DFT results

formula, space group, case, method, remark, result
Cd1 Hf4 Pd1, "C2/m, No. 12", -2% [010] uniaxial strain, SevenNet-l3i5 (machine-learned potential), -, "E_strain 1.158 meV per atom; uniaxial stress (+ tensile, − compressive) -0.868 GPa"
TaVN2, P-6, "+1.5% uniaxial strain along [1-100], other dimensions held", r2SCAN meta-GGA, -, "E_strain 3.575 meV per atom; uniaxial stress (+ tensile, − compressive) 7.511 GPa"
Hf1 N6 Ti5, "C2/m, No. 12", -1.6% [100] uniaxial strain, MACE-MPA-0 (machine-learned potential), -, "E_strain 3.214 meV per atom; uniaxial stress (+ tensile, − compressive) -6.511 GPa"
Bi1 Sb3 Se6, "R3m, No. 160", shear strain of +1.5% between the [1-100] and [0001] directions, PBE+D3, -, E_strain 0.415 meV per atom; shearing stress (τ) 0.327 GPa
S2 Se3 Te1 Zn6, "P3m1, No. 156", shear strain of +3% between the [0001] and [1-100] directions, DFT (PBEsol), -, E_strain 1.457 meV per atom; shearing stress (τ) 0.693 GPa
Co3 Ni1 Si8, "Cmmm, No. 65", (001)-plane biaxial strain: +0.8%, PET-MAD-S 1.6 (machine-learned potential), -, E_strain 1.450 meV per atom; average in-plane stress (σxx + σyy)/2 (tensile > 0) 2.270 GPa
Al1 Lu2 O6 Sc1, "R-3, No. 148", shear strain of +1.5% between the [1-100] and [0001] directions, PET-OMAD-S (machine-learned potential), -, E_strain 0.401 meV per atom; shearing stress (τ) 0.788 GPa
Ni1 O4 Pt1, "C2/m, No. 12", (100)-plane biaxial strain: -2%, PBE+D3(BJ), -, E_strain 11.15 meV per atom; average in-plane stress (σxx + σyy)/2 (tensile > 0) -7.942 GPa
Ba1 O6 Pb1 Sr1 Ti1, "Pmm2, No. 25", (001)-plane biaxial strain: +2.4%, PET-OMat-S (machine-learned potential), -, E_strain 11.44 meV per atom; average in-plane stress (σxx + σyy)/2 (tensile > 0) 5.016 GPa
α-SnS, -, "(100) biaxial strain, ε∥ = +2.4%, ε⊥ = 0", rVV10, -, E_strain 7.629 meV per atom; average in-plane stress (σxx + σyy)/2 (tensile > 0) 1.840 GPa
Cd8 S4 Se3 Te1, "Pm, No. 6", "uniaxial [001] strain of +2%, laterally clamped", MACE-MPA-0+D3(BJ) (machine-learned potential), -, "E_strain 2.597 meV per atom; uniaxial stress (+ tensile, − compressive) 1.487 GPa"
Mn1 Te1, "P63/mmc, No. 194", -1% [11-20] uniaxial strain, MACE-MPA-0 (machine-learned potential), not the ground state, "E_strain 0.340 meV per atom; uniaxial stress (+ tensile, − compressive) -0.455 GPa"
Ba2 O6 Pb1 Zr1, "Fm-3m, No. 225", (111)-plane biaxial strain: -1%, DFT (PBE), -, E_strain 2.448 meV per atom; average in-plane stress (σxx + σyy)/2 (tensile > 0) -2.495 GPa
Al8 Mo1 Ti3, "Amm2, No. 38", +0.75% [100] uniaxial strain, MACE-MPA-0 (machine-learned potential), -, "E_strain 0.254 meV per atom; uniaxial stress (+ tensile, − compressive) 0.714 GPa"
In2 O3, "P3121, No. 152", (11-20)-plane biaxial strain: -0.5%, DFT (PBEsol), -, E_strain 0.589 meV per atom; average in-plane stress (σxx + σyy)/2 (tensile > 0) -1.278 GPa
Al2 Ga2 In1 Sb5, "R3m, No. 160", (0001)-plane biaxial strain: +2%, DFT (PBE), -, E_strain 7.234 meV per atom; average in-plane stress (σxx + σyy)/2 (tensile > 0) 1.816 GPa